amorphous In-Zn oxide (In:Zn = 1:3), Zn atom (bonded to 4 O; 3.41 Å from the defect) at interstitial H (charge +1; as a hydroxyl; nearest metals Zn at 2.3 Å, Zn at 2.4 Å, Zn at 2.5 Å, Zn at 2.8 Å and In at 3.3 Å)
functional: LAK on r²SCAN geometries
remark: such values missed their lab check; a learned potential made the glass; includes a lasting rearrangement of the glass
C_Q(⁶⁷Zn): 20.4 MHz

non-crystalline In-Zn oxide of metal composition In:Zn = 1:1, Zn atom (bonded to 3 O; to 4 O without the defect; 1.70 Å from the defect) at an O vacancy holding one H (charge -1; as H on metal; the missing O was bonded to 1 In and 2 Zn; nearest metals Zn at 1.7 Å, In at 1.9 Å, Zn at 2.0 Å, Zn at 3.1 Å and Zn at 3.4 Å)
functional: HSE06 on r²SCAN geometries
remark: such values missed their lab check; a learned potential made the glass; it may ionize in a larger cell; metals trap two of the electrons, and in HSE06 such forms are almost never as stable as charge +1
C_Q(⁶⁷Zn): 20.7 MHz